FeCoPt (space group I4mm), (100) surface, 4.0 Å film by r²SCAN -> magnetic moment 1.83 μ_B/atom
Fe3Al2Ge (space group P63/mmc), (10-10) surface, 12.6 Å film by GGA-PBEsol -> magnetic moment 0.78 μ_B/atom
NiMnYGe2(1 0 0) surface (space group I-4m2), 6.0 Å film by r²SCAN -> magnetic moment 0.86 μ_B/atom
Fe3GaBa8Se4 (space group Cm) by r²SCAN -> magnetic moment 0.41 μ_B/atom
RuVBaO6(11-20) surface (space group P312), 5.1 Å film by r²SCAN (remark: not the ground state) -> magnetic moment 0.11 μ_B/atom
CuFeSbAsO6 (space group R3) by r²SCAN -> magnetic moment 0.30 μ_B/atom
full-Heusler AlCo2Mn(1 1 0) surface, 6.0 Å film by BEEF-vdW -> magnetic moment 1.14 μ_B/atom
Ag2Au8Cr(0 0 1) surface (space group P-1), 22.7 Å film by GGA-PBEsol (remark: not the ground state) -> magnetic moment 0.36 μ_B/atom
Y2RuCo (space group Fm-3m), (110) surface, 11.8 Å film by r²SCAN -> magnetic moment 0.36 μ_B/atom
Au8Co(1 0 0) surface (space group I4/mmm), 8.7 Å film by GGA-PBEsol (remark: not the ground state) -> magnetic moment 0.20 μ_B/atom
Fe2BaSe4(1 0 0) surface (space group I4/m), 11.5 Å film by MVS -> magnetic moment 1.13 μ_B/atom
LiMnZrS4 (space group Imma) by BEEF-vdW -> magnetic moment 0.57 μ_B/atom
NbMn4P2 (space group P42/mnm), (100) surface, 6.7 Å film by r²SCAN -> magnetic moment 2.08 μ_B/atom
Fe2EuP2(1 0 1) surface (space group I4/mmm), 10.6 Å film by GGA-PBEsol -> magnetic moment 1.43 μ_B/atom
AuMnO3 (space group P2_1/m) by r²SCAN+rVV10 (remark: not the ground state) -> magnetic moment 0.80 μ_B/atom
CoRuSc2(1 1 0) surface (space group Fm-3m), 4.4 Å film by HSE12s -> magnetic moment 0.40 μ_B/atom
PtCoFe6 (space group P4/mmm) by r²SCAN -> magnetic moment 2.42 μ_B/atom
CrGe (chromium monogermanide), film with its surfaces parallel to the (10-10) planes, about 12 Å thick, with Pb for the outermost Ge by GGA-PBEsol -> magnetic moment 0.12 μ_B/atom
VLiF4(1 0 0) surface (space group Cmmm), 9.6 Å film by PBEsol+SOC -> magnetic moment 0.33 μ_B/atom
FeLa3C3(0 0 1) surface (space group Cmcm), 13.6 Å film by GGA-PBEsol -> magnetic moment 0.05 μ_B/atom
RuRhFe2P4 (space group Pm) by r²SCAN -> magnetic moment 0.08 μ_B/atom
MnCa2Br6 (space group C2/m), 2D sheet, 1 layer by SCAN -> magnetic moment 0.56 μ_B/atom
VRb2Cl3F(1 0 0) surface (space group Immm), 10.5 Å film by GGA-PBEsol (remark: not the ground state) -> magnetic moment 0.43 μ_B/atom
Au2U (space group P6/mmm) by rVV10 (remark: not the ground state) -> magnetic moment 0.75 μ_B/atom